DFT results

InGaZnO$_4$ (amorphous, low density, 4.75 g/cm³), Zn atom (bonded to 3 O; 3.20 Å from the defect) at interstitial H (charge +1; as a hydroxyl; nearest metals Ga at 2.4 Å, Zn at 2.5 Å, Zn at 2.7 Å, Zn at 2.7 Å and Zn at 3.2 Å); HSE06 on r2SCAN geometries (remark: such values missed their lab check; a learned potential made the glass); zinc-67 quadrupolar coupling C_Q 57.5 MHz